Calculated properties

α-cristobalite SiO2(101) with 4.9 Q3 silanols (single Si-OH) per nm², reaction O-GaEt2* + OH → O-GaEt(OH)* + Et (ligand's substitution by a radical; following O-H* + GaEt3 → O-GaEt2* + C2H6; the grafted Ga is bonded to one O and one OH of the surface), periodic surface cell, 1.63 nm²
functional: HSE06-D3(BJ)//r²SCAN+rVV10
remark: not checked against measurements
energy of reaction between isolated reactants and isolated products: -1.64 eV
overall reaction energy at the best site found, separated reactants to separated products: -1.82 eV
ΔE_rxn from the separated reactants to the adsorbed products, prior to desorption: -1.95 eV
product desorption energy: 0.31 eV

HfSiO4 (I41/amd), Si on Hf's site next to a vacancy of O, charge +1, spin 1/2, about Cs symmetry, nucleus: O with 1 Si at 1.62 Å and 2 Hf at 2.12 to 2.28 Å, 1.62 Å from the atom with the most spin, mean of 2 alike
functional: r²SCAN on HSE06 geometries
remark: this charge is never the stable one; in a test radical the isotropic part was over 25% off the all-electron value
¹⁷O hyperfine coupling (A_xx + A_yy + A_zz)/3: -36.3 MHz
¹⁷O anisotropic hfi parameter (A∥ − a)/2: -9.60 MHz

a-In-Ga-O (cation ratio In:Ga = 2:1), O atom (bonded to 2 In and 1 Ga; to 3 In and 1 Ga without the defect; 2.85 Å from the defect) at an O vacancy holding one H (charge +1; as H on metal; the missing O was bonded to 1 In and 2 Ga; nearest metals Ga at 1.9 Å, Ga at 2.5 Å, In at 2.6 Å, In at 2.9 Å and Ga at 3.6 Å)
functional: r2SCAN
remark: not checked against measurements; a learned potential made the glass; without the cell's charged background, about 0.2 eV higher per unit of positive charge; with the core hole its sign may differ
O 1s binding energy shift in the initial-state approximation, relative to the O mean in the pristine film: 0.18 eV
change in the atom's initial-state O 1s binding energy on introducing the defect: 0.23 eV

4H-carborundum, defect pair of a B dopant on a C site and a Cl dopant on a C site, 4H polytype, charge -1, spin 1/2, on the hexagonal site of C and the quasi-cubic site of C, about C1 symmetry, nucleus: Si with 3 C at 1.83 to 1.84 Å, 1 Cl at 2.45 Å and 3 Si at 2.64 to 2.65 Å, with the most spin
functional: PBEsol on HSE06 geometries
remark: the isotropic part lacks core polarization
²⁹Si isotropic hyperfine coupling constant: -124 MHz
anisotropic part b of the silicon-29 hyperfine interaction (where A∥ = a + 2b): -37.7 MHz

shorted capacitor of polar (Pca21) Hf0.5Zr0.5O2 (001) on Ti-ended TiN(111) and under Au(111), 8 cation planes thick, ordered alloy, rock-salt TiN and fcc Au strained to fit the film, abrupt single-domain model, polarization counted from cubic fluorite, polarized toward the top interface
functional: HSE06 band edges on the r²SCAN+rVV10 line-up
remark: this method missed its lab check; an electrode reconstructed
electron barrier height for polarization directed away from the interface: 1.71 eV
Schottky barrier for electrons Φ_Bn (P toward the contact): 3.89 eV
depth of the valence-band maximum below the electrode Fermi level (P away from the interface): 4.15 eV
φ_Bp at the interface where P points from the film into the electrode: 1.97 eV

gaseous InMe(AsH3), name: (arsine)(methyl)indium
functional: binary-encounter-Bethe (BEB) theory on G0W0 levels//ωB97X-D3(BJ)
remark: not checked against measurements
electron-impact total ionization cross section (TICS) at 8 eV: 0.264 Å²
electron-impact total ionization cross section (TICS) at 10 eV: 0.955 Å²
electron-impact total ionization cross section (TICS) at 12 eV: 1.88 Å²
electron-impact total ionization cross section (TICS) at 15 eV: 3.90 Å²
electron-impact total ionization cross section (TICS) at 20 eV: 7.14 Å²
electron-impact total ionization cross section (TICS) at 30 eV: 11.2 Å²

hydroxylated (-111)-oriented monoclinic HfO2 surface with 2.3 × 10¹⁴ terminal and 2.3 × 10¹⁴ bridging OH per cm², band of the bend of OH bonded to two Hf (the 5th highest in wavenumber of 5 such; one mode per cell) at the reacting site after the step O-H* + TiCl4 → O-TiCl3* + HCl, supercell cross-section 1.3 nm²
functional: rev-vdW-DF2
remark: such values missed their lab check in r2SCAN+rVV10; the product may have lower forms
harmonic frequency: 642 cm^-1

hydroxylated β-Ga2O3(010), with 5.8 terminal OH and 5.8 bridging OH per nm², after adsorbing 5.8 HF per nm², reaction HF(g) → HF(surface, split or whole), 1.37 nm² cell
functional: rev-vdW-DF2//r²SCAN+rVV10
remark: not checked against measurements; the starting surface has a lower form
mean reaction energy between zero coverage and this coverage: -1.12 eV
mean energy change of the reaction on going from 4.4 nm⁻² to this coverage: -1.02 eV